First-principles data

non-crystalline In-Zn oxide of metal composition In:Zn = 1:5, O atom (neighbours Zn at 1.93 Å (which has 3 O), Zn at 1.94 Å (4 O), Zn at 2.01 Å (4 O), Zn at 2.13 Å (4 O); 1.95 Å from the defect) at an O vacancy (charge +2; the missing O was bonded to 4 Zn; nearest metals Zn at 2.1 Å, Zn at 2.4 Å, Zn at 2.5 Å, Zn at 3.1 Å and Zn at 3.2 Å) by LAK ΔSCF on r2SCAN geometries (remark: not checked against measurements; a learned potential made the glass; includes a lasting rearrangement of the glass; without the cell's charged background, about 0.2 eV higher per unit of positive charge) -> O 1s binding energy relative to the average for oxygen in the defect-free film 0.90 eV
α-quartz SiO2 (P3221), Hf on Si's site next to N on O's site, charge +2, spin 1/2, about C1 symmetry, nucleus: Hf with 5 O at 1.87 to 2.47 Å and 1 N at 2.15 Å, part of the defect, 2.15 Å from the atom with the most spin by r2SCAN on HSE06 geometries (remark: the isotropic part lacks core polarization) -> isotropic component of the ¹⁷⁷Hf hyperfine tensor -27.0 MHz, dipolar ¹⁷⁷Hf hyperfine coupling constant T (A∥ = a_iso + 2T) 1.79 MHz
TiN (Fm-3m), Cd_{Ti} by DFT (r2SCAN) -> q_Bader(Cd) 1.11 e, local magnetic moment on Cd 0 Bohr magnetons, minimum Cd-N distance 2.24 Å
TaN (P-6m2), Pd_{Ta}, chemical-potential range limited by precipitation of the pure elements or by vacancies forming spontaneously, without other compounds as competing phases by optB86b-vdW on r2SCAN geometries (remark: not checked against measurements) -> dissolution energy of Pd from bulk Pd (Ta-rich) 3.93 eV, dissolution energy of Pd from bulk Pd (N-rich) 1.27 eV
polar o-HfO2 co-doped on the cation sublattice with Sc (6.25%) and W (3.12%), zero pressure, single Hf29Sc2WO64 SQS realization, uniform (no nucleation or domain walls) switching through the tetragonal phase by DFT (PBEsol) (remark: not checked against measurements) -> ferroelectric switching barrier 70.6 meV per formula unit, relative energy of the reversed state (initial state = 0, dopants not redistributed) -1.9 meV per formula unit, Psp (half the switching charge along c) 54.1 μC/cm2
short-circuited Ni(001)/ZrO2(100)/Ni(001) capacitor with a tetragonal (P42/nmc) film, 8 cation planes, clamped to the polar-phase lattice, pseudocubic indexing, fourfold axis in-plane along the polar phase's long axis, fcc nickel electrodes lattice-matched to the film, ideally abrupt, monodomain by r2SCAN+rVV10 (remark: not checked against measurements) -> electric field across the film thickness (magnitude) 0.0 MV/cm
transition structure for Ir(SiH2Cl)Cl2(CO)3 formation from IrCl(CO)3 and SiH2Cl2 by gas-phase oxidative addition, singlet PES by ωB97X-D3(BJ) -> Si···Cl separation in the bond undergoing cleavage 2.22 Å, Mayer bond order of the breaking Si–Cl bond 0.86, incipient Ir–Si bond distance 2.60 Å, Mayer bond order of the incipient Ir···Si bond 0.51, incipient Ir–Cl bond distance 2.55 Å, Mayer bond order of the incipient Ir···Cl bond 0.30
otherwise clean AlN(11-20), reaction H2O(g) + H* → OH* + H2(g) (exchange with a surface group; the molecule's H atom bonds to the surface group's H atom, and the rest of the molecule stays on the surface) at a surface Al atom, 1.07 nm² cell by transition-state theory on r2SCAN+rVV10 (remark: not checked against measurements; a lower path may exist; the saddle may be that of another motion) -> log10 k for the surface reaction of the adsorbed reactant (k in s⁻¹, 1100 °C) 10.8, log10 k for the surface reaction of the adsorbed reactant (k in s⁻¹, 1350 °C) 11.6, log10 k for the surface reaction of the adsorbed reactant (k in s⁻¹, 1600 °C) 12.2
C-type Y2O3, Mn_{i} diffusion, path: the lowest for long-range travel, charge +3 by hybrid DFT (HSE06) (remark: depends on the cell's size; a rival form or path lies close; not checked against measurements) -> volume of migration, defined as +∂Em/∂p -4.1 Å3
non-crystalline Ga-Zn oxide of metal composition Ga:Zn = 1:2, Zn atom (bonded to 4 O; 3.78 Å from the defect) at an O vacancy (charge 0; the missing O was bonded to 1 Ga and 3 Zn; nearest metals Zn at 1.4 Å, Zn at 1.8 Å, Zn at 1.8 Å, Ga at 3.2 Å and Zn at 3.2 Å) by LAK on r2SCAN geometries (remark: such values missed their lab check; a learned potential made the glass; includes a lasting rearrangement of the glass) -> nuclear quadrupole coupling constant C_Q of ⁶⁷Zn 10.0 MHz
beta-Ga2O3, Ge_{Ga}-Ti_{Ga} complex, charge +1, spin 1/2, on the Ga site with 4 O at a mean 1.84 Å and the Ga site with 6 O at a mean 2.00 Å, about C1 symmetry, nucleus: Ga with 6 O at 1.93 to 2.07 Å, 3.05 Å from the atom with the most spin by DD-PBE0 on HSE06 geometries -> CQ(⁶⁹Ga) 7.49 MHz, net spin within the atom's Voronoi cell 0.007 electrons
a-InGaZnO (In:Ga:Zn = 2:3:1), O atom (bonded to 1 In, 1 Ga and 1 Zn at 1.82 to 2.05 Å), defect-free, melt-quenched sample 4 by DFT (r2SCAN) (remark: such values missed their lab check; a learned potential made the glass) -> ¹⁷O C_Q -5.47 MHz, asymmetry ηQ of the quadrupole coupling tensor 0.75